HSE06-D3//r2SCAN+rVV10 predicts that BuPO3H2 adsorbed on amorphous SiO2 with 4.1 OH per nm² (0.69 intact molecules per nm²) (remark: the same calculation in r2SCAN+rVV10 missed its lab check; one small patch, and a learned potential made the glass; the surface is metastable, as it has a lower form) has an electronic adsorption energy ΔE_ads, exothermic negative of -1.70 eV.